Formula & Symmetry & System & Method & Remark & Result \\
\hline
monoclinic titanium cobalt oxide Ti$_{4}$CoO$_{8}$ & C2/m & - & PBEsol & without LO-TO splitting & highest optical phonon frequency at Γ 586 cm⁻¹ \\
orthorhombic N & Cmcm & at 3 GPa & vdW-DF3-opt1 & - & average electron effective mass 1.68 m_0 \\